Simulation summary

a 2-atom Rh cluster on Si(100)-(2×1), with one F on each dimer atom (lowest form found, including any reaction with the surface) was studied in rev-vdW-DF2 (remark: the same calculation in r2SCAN+rVV10 missed its lab check; an atom lies within the surface; it reacts with the surface, and a lower structure may well be missing), where its island binding energy per atom with respect to well-separated adatoms (> 0 if bound) equals 0.18 eV, its formation energy per atom with respect to bulk metal equals 0.71 eV and its cohesive energy per atom of the adsorbed cluster, including its bonding to the surface, vs. free atoms (positive = bound) equals 5.41 eV.

a cluster of 4 Rh atoms on Ru(0001) precovered with 0.25 ML of O at hcp sites in a (2×2) pattern (lowest-energy geometry found, no chemical reaction with the support) was studied in PBEsol (remark: the same calculation in r2SCAN+rVV10 missed its lab check; a larger cell may hold a lower, longer shape; rests on an intact structure that is metastable against reacting with the surface), where its island binding energy per atom with respect to well-separated adatoms (> 0 if bound) equals 0.58 eV, its detachment energy of one atom to an isolated adatom equals 0.72 eV, its formation energy per atom with respect to bulk metal equals 1.23 eV, its cohesive energy per atom of the adsorbed cluster, including its bonding to the surface, vs. free atoms (positive = bound) equals 5.45 eV and its energy required to break up into separate 2- and 2-atom clusters on the surface equals 0.96 eV.

a 2-atom In cluster on Mo(110) (lowest form found, unreacted with the surface) was studied in RPBE (remark: the same calculation in r2SCAN+rVV10 missed its lab check), where its island binding energy per atom with respect to well-separated adatoms (> 0 if bound) equals 0.07 eV, its detachment energy of one atom to an isolated adatom equals 0.15 eV and its cohesive energy per atom of the adsorbed cluster, including its bonding to the surface, vs. free atoms (positive = bound) equals 2.65 eV.

Within RPBE, Mo_3 cluster adsorbed on W(110) (lowest-energy geometry found, no chemical reaction with the support) (remark: the same calculation in r2SCAN+rVV10 missed its lab check) is found to have an island binding energy per atom with respect to well-separated adatoms (> 0 if bound) of 0.13 eV, a detachment energy of one atom to an isolated adatom of 0.25 eV, a formation energy per atom with respect to bulk metal of 0.47 eV and a cohesive energy per atom of the adsorbed cluster, including its bonding to the surface, vs. free atoms (positive = bound) of 5.18 eV.